Computed values

Formula; Symmetry; Method; Result
PtNi2Al3; P4/mmm; r2SCAN meta-GGA; "ρ 8.609 g/cm^3; average nearest-neighbor distance ⟨d_NN⟩ 2.515 Å; cell length a 2.934 Å; unit-cell parameter c 8.813 Å; mean Pt-site bond distance (CN = 12) 2.737 Å"
In4AlN3Sb2; Cm; r2SCAN meta-GGA; "ρ 6.095 g/cm^3; average nearest-neighbor distance ⟨d_NN⟩ 2.215 Å; cell length a 14.56 Å; length of lattice vector b 3.370 Å; unit-cell parameter c 10.25 Å; conventional unit cell angle β 123.3 degrees"
Co3MnTb2Si4; C222, No. 21; DFT (PBEsol); "ρ 7.685 g/cm^3; average nearest-neighbor distance ⟨d_NN⟩ 2.401 Å; cell length a 5.479 Å; length of lattice vector b 9.529 Å; unit-cell parameter c 5.479 Å; average nearest-neighbor distance around Mn (CN = 4) 2.252 Å"
Ga2CuNiCo; P3m1, No. 156; r2SCAN meta-GGA; "ρ 8.157 g/cm^3; average nearest-neighbor distance ⟨d_NN⟩ 2.380 Å; cell length a 3.928 Å; unit-cell parameter c 4.885 Å; avg. 1NN shell distance (Ga site) 2.466 Å"